Hf3Co6P5 (Pmmn)
functional: r²SCAN
ρλ product along the least favorable axis: 41.2 ×10⁻¹⁶ Ω m²
degree of transport spin polarisation: -4 %

W2Rh9Ga (P4/mmm)
functional: r²SCAN
ρλ product along the least favorable axis: 16.2 ×10⁻¹⁶ Ω m²

Ca2Ni4GaP3 (P-4m2)
functional: r²SCAN
ρλ product along the least favorable axis: 15.3 ×10⁻¹⁶ Ω m²

ordered CuSiAs1.5P0.5 (C2)
functional: r²SCAN
ρλ product along the least favorable axis: 19.6 ×10⁻¹⁶ Ω m²

ErFe4Ge2 (P4_2/mnm)
functional: r²SCAN
ρλ product along the least favorable axis: 20.8 ×10⁻¹⁶ Ω m²
degree of transport spin polarisation: 44 %

Sr3Au4Al7 (C2/m)
functional: r²SCAN
ρλ product along the least favorable axis: 48.4 ×10⁻¹⁶ Ω m²

HgSbP (P3m1)
functional: r2SCAN+rVV10
ρλ product along the least favorable axis: 19.2 ×10⁻¹⁶ Ω m²

ZrCoGe2 (P4/nmm)
functional: r²SCAN
ρλ product along the least favorable axis: 24.7 ×10⁻¹⁶ Ω m²

Ti5NbAl2 (I4/mmm)
functional: r²SCAN
ρλ product along the least favorable axis: 49.0 ×10⁻¹⁶ Ω m²

Zr4AuN2 (Cmcm)
functional: r²SCAN
ρλ product along the least favorable axis: 29.1 ×10⁻¹⁶ Ω m²

Ag3O (P-31m)
functional: r²SCAN
ρλ product along the least favorable axis: 70.5 ×10⁻¹⁶ Ω m²

Ba2Ir2Sn2B (C2/m)
functional: r²SCAN
ρλ product along the least favorable axis: 78.1 ×10⁻¹⁶ Ω m²

YRh4ZnGa2 (P4/mmm)
functional: r²SCAN
ρλ product along the least favorable axis: 27.3 ×10⁻¹⁶ Ω m²

Ca2CuP2 (C2/m)
functional: r²SCAN
ρλ product along the least favorable axis: 408 ×10⁻¹⁶ Ω m²

HfTaSb (I4/mmm)
functional: r²SCAN
ρλ product along the least favorable axis: 45.0 ×10⁻¹⁶ Ω m²

Ba4NS (C2/m)
functional: r2SCAN+rVV10
ρλ product along the least favorable axis: 119 ×10⁻¹⁶ Ω m²
degree of transport spin polarisation: 17 %

LaMgAgGe2 (I-4m2)
functional: r²SCAN
ρλ product along the least favorable axis: 24.1 ×10⁻¹⁶ Ω m²

Mg2In8Ga (P4/mmm)
functional: r²SCAN
ρλ product along the least favorable axis: 12.7 ×10⁻¹⁶ Ω m²

MnAu3Zn4 (I4/mmm)
functional: r²SCAN
ρλ product along the least favorable axis: 15.2 ×10⁻¹⁶ Ω m²
degree of transport spin polarisation: 54 %

Ba4ZnGa3 (Pmm2)
functional: r²SCAN
ρλ product along the least favorable axis: 60.4 ×10⁻¹⁶ Ω m²
degree of transport spin polarisation: -26 %

RuCuZn (P4/nmm)
functional: r²SCAN
ρλ product along the least favorable axis: 20.7 ×10⁻¹⁶ Ω m²

ordered Ga0.5Al0.5 (P-1)
functional: r²SCAN
ρλ product along the least favorable axis: 6.25 ×10⁻¹⁶ Ω m²

YNiGa2Al4 (P4/mmm)
functional: r²SCAN
ρλ product along the least favorable axis: 22.8 ×10⁻¹⁶ Ω m²

Sc5Zr5Bi6 (Amm2)
functional: r²SCAN
ρλ product along the least favorable axis: 39.9 ×10⁻¹⁶ Ω m²

SrAg3Al3 (P2_1/m)
functional: r²SCAN
ρλ product along the least favorable axis: 31.7 ×10⁻¹⁶ Ω m²

W4Al11 (P-1)
functional: r²SCAN
ρλ product along the least favorable axis: 52.0 ×10⁻¹⁶ Ω m²

YScCu2Ga2 (P-3m1)
functional: r²SCAN
ρλ product along the least favorable axis: 18.2 ×10⁻¹⁶ Ω m²

Sc2W4Zn3C3 (C2/c)
functional: r²SCAN
ρλ product along the least favorable axis: 39.0 ×10⁻¹⁶ Ω m²

Zr8Co3Au (C222)
functional: r²SCAN
ρλ product along the least favorable axis: 23.3 ×10⁻¹⁶ Ω m²
degree of transport spin polarisation: -7 %

Li6HgSn (R-3m)
functional: r²SCAN
ρλ product along the least favorable axis: 19.3 ×10⁻¹⁶ Ω m²

LaYAs2 (R-3m)
functional: r2SCAN+rVV10
ρλ product along the least favorable axis: 199 ×10⁻¹⁶ Ω m²

SrNiZn2Ga (Imm2)
functional: r²SCAN
ρλ product along the least favorable axis: 20.2 ×10⁻¹⁶ Ω m²